According to r²SCAN+rVV10, Mg2HgTe3 (Cc) has a root mean square displacement (RMSD) of Mg along the crystallographic a axis at 298 K of 0.150 angstrom, a root mean square displacement (RMSD) of Mg along the crystallographic b axis at 298 K of 0.150 angstrom, a root-mean-square displacement of magnesium along the c axis at 298 K of 0.154 angstrom, a root mean square displacement (RMSD) of Hg along the crystallographic a axis at 298 K of 0.186 angstrom, a root mean square displacement (RMSD) of Hg along the crystallographic b axis at 298 K of 0.186 angstrom and a root-mean-square displacement of mercury along the c axis at 298 K of 0.190 angstrom.
According to r²SCAN+rVV10, DySBr (Pmmn) has a root mean square displacement (RMSD) of Dy along the crystallographic a axis at 298 K of 0.091 angstrom, a root mean square displacement (RMSD) of Dy along the crystallographic b axis at 298 K of 0.088 angstrom, a root-mean-square displacement of dysprosium along the c axis at 298 K of 0.134 angstrom, a root mean square displacement (RMSD) of S along the crystallographic a axis at 298 K of 0.102 angstrom, a root mean square displacement (RMSD) of S along the crystallographic b axis at 298 K of 0.080 angstrom and a root-mean-square displacement of sulfur along the c axis at 298 K of 0.133 angstrom.
According to r²SCAN+U, triclinic V₃O₅ (P-1, no. 2) has a root mean square displacement (RMSD) of V along the crystallographic a axis at 298 K of 0.058 angstrom, a root mean square displacement (RMSD) of V along the crystallographic b axis at 298 K of 0.058 angstrom, a root-mean-square displacement of vanadium along the c axis at 298 K of 0.059 angstrom, a root mean square displacement (RMSD) of O along the crystallographic a axis at 298 K of 0.068 angstrom, a root mean square displacement (RMSD) of O along the crystallographic b axis at 298 K of 0.071 angstrom and a root-mean-square displacement of oxygen along the c axis at 298 K of 0.072 angstrom.
According to r2SCAN, trigonal PtMnSrO₆ (P312, no. 149) has a root-mean-square displacement of strontium along the c axis at 298 K of 0.079 angstrom, a √⟨u_⊥c²⟩ of Sr at 298 K of 0.099 angstrom, a root-mean-square displacement of manganese along the c axis at 298 K of 0.084 angstrom, a √⟨u_⊥c²⟩ of Mn at 298 K of 0.068 angstrom, a root-mean-square displacement of platinum along the c axis at 298 K of 0.078 angstrom and a √⟨u_⊥c²⟩ of Pt at 298 K of 0.063 angstrom.
At the r2SCAN level, monoclinic LiCsF₂ (C2/c, no. 15) shows a root mean square displacement (RMSD) of Cs along the crystallographic a axis at 298 K of 0.138 angstrom, a root mean square displacement (RMSD) of Cs along the crystallographic b axis at 298 K of 0.156 angstrom, a root-mean-square displacement of cesium along the c axis at 298 K of 0.139 angstrom, a root mean square displacement (RMSD) of Li along the crystallographic a axis at 298 K of 0.128 angstrom, a root mean square displacement (RMSD) of Li along the crystallographic b axis at 298 K of 0.143 angstrom and a root-mean-square displacement of lithium along the c axis at 298 K of 0.128 angstrom.
According to r2SCAN, CaSnWO6 (P-31c) has a root-mean-square displacement of calcium along the c axis at 298 K of 0.082 angstrom, a √⟨u_⊥c²⟩ of Ca at 298 K of 0.096 angstrom, a root-mean-square displacement of tin along the c axis at 298 K of 0.094 angstrom, a √⟨u_⊥c²⟩ of Sn at 298 K of 0.069 angstrom, a root-mean-square displacement of tungsten along the c axis at 298 K of 0.095 angstrom and a √⟨u_⊥c²⟩ of W at 298 K of 0.067 angstrom.
At the r2SCAN level, orthorhombic MgCaB₁₄ (Imma, no. 74) shows a root mean square displacement (RMSD) of Ca along the crystallographic a axis at 298 K of 0.088 angstrom, a root mean square displacement (RMSD) of Ca along the crystallographic b axis at 298 K of 0.070 angstrom, a root-mean-square displacement of calcium along the c axis at 298 K of 0.060 angstrom, a root mean square displacement (RMSD) of Mg along the crystallographic a axis at 298 K of 0.062 angstrom, a root mean square displacement (RMSD) of Mg along the crystallographic b axis at 298 K of 0.059 angstrom and a root-mean-square displacement of magnesium along the c axis at 298 K of 0.085 angstrom.
According to r2SCAN, Bi2TiO5 (Cmc21) has a root mean square displacement (RMSD) of Bi along the crystallographic a axis at 298 K of 0.093 angstrom, a root mean square displacement (RMSD) of Bi along the crystallographic b axis at 298 K of 0.089 angstrom, a root-mean-square displacement of bismuth along the c axis at 298 K of 0.095 angstrom, a root mean square displacement (RMSD) of Ti along the crystallographic a axis at 298 K of 0.077 angstrom, a root mean square displacement (RMSD) of Ti along the crystallographic b axis at 298 K of 0.079 angstrom and a root-mean-square displacement of titanium along the c axis at 298 K of 0.083 angstrom.
At the r²SCAN+rVV10 level, Cs4SnBr6 (R-3c) shows a root-mean-square displacement of cesium along the c axis at 298 K of 0.174 angstrom, a √⟨u_⊥c²⟩ of Cs at 298 K of 0.190 angstrom, a root-mean-square displacement of tin along the c axis at 298 K of 0.139 angstrom, a √⟨u_⊥c²⟩ of Sn at 298 K of 0.148 angstrom, a root-mean-square displacement of bromine along the c axis at 298 K of 0.178 angstrom and a √⟨u_⊥c²⟩ of Br at 298 K of 0.183 angstrom.
According to r²SCAN+U, trigonal FeZnAgF₆ (P-31c, no. 163) has a root-mean-square displacement of silver along the c axis at 298 K of 0.118 angstrom, a √⟨u_⊥c²⟩ of Ag at 298 K of 0.136 angstrom, a root-mean-square displacement of zinc along the c axis at 298 K of 0.150 angstrom, a √⟨u_⊥c²⟩ of Zn at 298 K of 0.105 angstrom, a root-mean-square displacement of iron along the c axis at 298 K of 0.134 angstrom and a √⟨u_⊥c²⟩ of Fe at 298 K of 0.101 angstrom.
At the r2SCAN level, ZnPtO3 (R-3) shows a root-mean-square displacement of zinc along the c axis at 298 K of 0.094 angstrom, a √⟨u_⊥c²⟩ of Zn at 298 K of 0.078 angstrom, a root-mean-square displacement of platinum along the c axis at 298 K of 0.067 angstrom, a √⟨u_⊥c²⟩ of Pt at 298 K of 0.056 angstrom, a root-mean-square displacement of oxygen along the c axis at 298 K of 0.085 angstrom and a √⟨u_⊥c²⟩ of O at 298 K of 0.075 angstrom.
According to r2SCAN, tetragonal RuGaSbO₆ (P4₂nm, no. 102) has a root-mean-square displacement of gallium along the c axis at 298 K of 0.052 angstrom, a √⟨u_⊥c²⟩ of Ga at 298 K of 0.061 angstrom, a root-mean-square displacement of ruthenium along the c axis at 298 K of 0.044 angstrom, a √⟨u_⊥c²⟩ of Ru at 298 K of 0.048 angstrom, a root-mean-square displacement of antimony along the c axis at 298 K of 0.045 angstrom and a √⟨u_⊥c²⟩ of Sb at 298 K of 0.050 angstrom.
According to r²SCAN+rVV10, tetragonal BiMnK (P4/nmm, no. 129) has a root-mean-square displacement of potassium along the c axis at 298 K of 0.148 angstrom, a √⟨u_⊥c²⟩ of K at 298 K of 0.139 angstrom, a root-mean-square displacement of manganese along the c axis at 298 K of 0.121 angstrom, a √⟨u_⊥c²⟩ of Mn at 298 K of 0.122 angstrom, a root-mean-square displacement of bismuth along the c axis at 298 K of 0.122 angstrom and a √⟨u_⊥c²⟩ of Bi at 298 K of 0.111 angstrom.
At the r²SCAN+rVV10 level, orthorhombic MgRbI₃ (Pnma, no. 62) shows a root mean square displacement (RMSD) of Rb along the crystallographic a axis at 298 K of 0.182 angstrom, a root mean square displacement (RMSD) of Rb along the crystallographic b axis at 298 K of 0.158 angstrom, a root-mean-square displacement of rubidium along the c axis at 298 K of 0.166 angstrom, a root mean square displacement (RMSD) of Mg along the crystallographic a axis at 298 K of 0.154 angstrom, a root mean square displacement (RMSD) of Mg along the crystallographic b axis at 298 K of 0.141 angstrom and a root-mean-square displacement of magnesium along the c axis at 298 K of 0.148 angstrom.
According to r2SCAN, rhombohedral RhYBa₃O₆ (R-3c, no. 167) has a root-mean-square displacement of barium along the c axis at 298 K of 0.080 angstrom, a √⟨u_⊥c²⟩ of Ba at 298 K of 0.078 angstrom, a root-mean-square displacement of yttrium along the c axis at 298 K of 0.062 angstrom, a √⟨u_⊥c²⟩ of Y at 298 K of 0.066 angstrom, a root-mean-square displacement of rhodium along the c axis at 298 K of 0.056 angstrom and a √⟨u_⊥c²⟩ of Rh at 298 K of 0.061 angstrom.
According to r²SCAN+U, rhombohedral TaCrMn₂O₆ (R3, no. 146) has a root-mean-square displacement of manganese along the c axis at 298 K of 0.095 angstrom, a √⟨u_⊥c²⟩ of Mn at 298 K of 0.075 angstrom, a root-mean-square displacement of chromium along the c axis at 298 K of 0.057 angstrom, a √⟨u_⊥c²⟩ of Cr at 298 K of 0.054 angstrom, a root-mean-square displacement of tantalum along the c axis at 298 K of 0.056 angstrom and a √⟨u_⊥c²⟩ of Ta at 298 K of 0.055 angstrom.